## bond scission of adsorbed SiBr$_3$ that gives SiBr$_2$* and Br* on molybdenum (111)
rev-vdW-DF2 results
remark: not checked against measurements
reaction energy (each species adsorbed separately): -0.99 eV

## clean Ru(0001) surface, band of the skeletal bend at Mo bonded to five F and three Ru (mixed with the skeletal bend at Ru bonded to F and 9 Ru; Ru-F stretch of F bonded to Mo and Ru; 5 modes per cell) at the reacting site after the step MoF6 → MoF5* + F*, supercell cross-section 1.0 nm²
rev-vdW-DF2 results
remark: not checked against measurements; the product may have lower forms
infrared intensity (per cell, field normal to the surface): 11 km/mol